DFT (PBEsol) run on LuPt₂Si₂ (I4/mmm) finished: calculated band gap Eg = 0.00 eV